Crystal & System & Method & Remark & Valence band top measured from that of the wurtzite phase, using anion alignment [eV] & Conduction-band offset relative to the wurtzite phase, aligned at the anions [eV] \\
\hline
zinc blende Al0.67Sc0.33N with O on 12.5% of the anion sites and compensating vacancies on 4.17% of the cation sites & stress-free, one quasi-random Al30Sc16N42O6 cell & HSE06 on r²SCAN+rVV10 geometries & not checked against measurements & 0.15 & -0.82 \\